Simulation summary

AsTeI (space group P3m1, No. 156)
functional: G₀W₀@r2SCAN (with r2SCAN's spin-orbit coupling added)
theoretical least direct gap by G0W0 with spin-orbit coupling: 1.17 eV
theoretical excess of the least direct gap over the band gap by G0W0 with spin-orbit coupling: 0.07 eV

Hf2CdSrO6 (space group Pmn21, No. 31)
functional: G₀W₀@r2SCAN (with r2SCAN's spin-orbit coupling added)
theoretical least direct gap by G0W0 with spin-orbit coupling: 4.93 eV
theoretical excess of the least direct gap over the band gap by G0W0 with spin-orbit coupling: 0.00 eV

cinnabar mercuric telluride (space group P3121, No. 152)
functional: G₀W₀@r2SCAN (with r2SCAN's spin-orbit coupling added)
theoretical least direct gap by G0W0 with spin-orbit coupling: 1.01 eV
theoretical excess of the least direct gap over the band gap by G0W0 with spin-orbit coupling: 0.07 eV

PdBrCl (space group P-1, No. 2)
functional: G₀W₀@r2SCAN (with r2SCAN's spin-orbit coupling added)
theoretical least direct gap by G0W0 with spin-orbit coupling: 2.55 eV
theoretical excess of the least direct gap over the band gap by G0W0 with spin-orbit coupling: 0.41 eV

WTlF7 (space group R3, No. 146)
functional: G₀W₀@r2SCAN (with r2SCAN's spin-orbit coupling added)
theoretical least direct gap by G0W0 with spin-orbit coupling: 7.02 eV
theoretical excess of the least direct gap over the band gap by G0W0 with spin-orbit coupling: 0.10 eV

sodium tetrafluoroaurate (space group I4/mcm, No. 140)
functional: G₀W₀@r2SCAN (with r2SCAN's spin-orbit coupling added)
theoretical least direct gap by G0W0 with spin-orbit coupling: 6.28 eV
theoretical excess of the least direct gap over the band gap by G0W0 with spin-orbit coupling: 0.00 eV

potassium tetrafluoroaurate (space group Pm-3m, No. 221)
functional: G₀W₀@r2SCAN (with r2SCAN's spin-orbit coupling added)
theoretical least direct gap by G0W0 with spin-orbit coupling: 7.60 eV
theoretical excess of the least direct gap over the band gap by G0W0 with spin-orbit coupling: 0.00 eV

CdBiO2I (space group Cmcm, No. 63)
functional: G₀W₀@r2SCAN (with r2SCAN's spin-orbit coupling added)
theoretical least direct gap by G0W0 with spin-orbit coupling: 2.68 eV
theoretical excess of the least direct gap over the band gap by G0W0 with spin-orbit coupling: 0.00 eV

bismuth oxysulfide (space group Pnnm, No. 58)
functional: G₀W₀@r2SCAN (with r2SCAN's spin-orbit coupling added)
theoretical least direct gap by G0W0 with spin-orbit coupling: 1.75 eV
theoretical excess of the least direct gap over the band gap by G0W0 with spin-orbit coupling: 0.43 eV

Li2SeBr6 (space group R-3, No. 148)
functional: G₀W₀@r2SCAN (with r2SCAN's spin-orbit coupling added)
theoretical least direct gap by G0W0 with spin-orbit coupling: 3.86 eV
theoretical excess of the least direct gap over the band gap by G0W0 with spin-orbit coupling: 0.10 eV

Ir3TeBr7 (space group P3m1, No. 156)
functional: G₀W₀@r2SCAN (with r2SCAN's spin-orbit coupling added)
theoretical least direct gap by G0W0 with spin-orbit coupling: 2.22 eV
theoretical excess of the least direct gap over the band gap by G0W0 with spin-orbit coupling: 0.00 eV

NaTlO2 (space group R-3m)
functional: G₀W₀@r2SCAN (with r2SCAN's spin-orbit coupling added)
theoretical least direct gap by G0W0 with spin-orbit coupling: 2.09 eV
theoretical excess of the least direct gap over the band gap by G0W0 with spin-orbit coupling: 0.12 eV

BiCaO2Cl (space group P21/m, No. 11)
functional: G₀W₀@r2SCAN (with r2SCAN's spin-orbit coupling added)
theoretical least direct gap by G0W0 with spin-orbit coupling: 5.49 eV
theoretical excess of the least direct gap over the band gap by G0W0 with spin-orbit coupling: 0.41 eV

tolovkite (IrSbS) (space group P213, No. 198)
functional: G₀W₀@r2SCAN (with r2SCAN's spin-orbit coupling added)
theoretical least direct gap by G0W0 with spin-orbit coupling: 2.07 eV
theoretical excess of the least direct gap over the band gap by G0W0 with spin-orbit coupling: 0.18 eV

Tl6SI4 (space group P4/mnc)
functional: G₀W₀@r2SCAN (with r2SCAN's spin-orbit coupling added)
theoretical least direct gap by G0W0 with spin-orbit coupling: 2.36 eV
theoretical excess of the least direct gap over the band gap by G0W0 with spin-orbit coupling: 0.00 eV

LuMg2TaN4 (space group P2/c)
functional: G₀W₀@r2SCAN (with r2SCAN's spin-orbit coupling added)
theoretical least direct gap by G0W0 with spin-orbit coupling: 1.79 eV
theoretical excess of the least direct gap over the band gap by G0W0 with spin-orbit coupling: 0.00 eV